Computed values

MgNiF6 [R-3] / r2SCAN+rVV10 / net spin moment: 0.0 μ_B/atom
CrSeS [Imma, #74] / DFT-r2SCAN / ρ: 4.57 g/cm³ / energy relative to competing phases: 144 meV atom⁻¹ / atomization energy per atom: 3.66 eV/atom / total DOS at the Fermi energy: 0.76 per eV per atom
TcNb₇ScCuO₂₁ [P1, #1] / DFT-r2SCAN / ΔEf: -2.7 eV/atom
AlNaO₂ [Cc, #9] / DFT-HSE06 / net spin moment: 0.0 μ_B/atom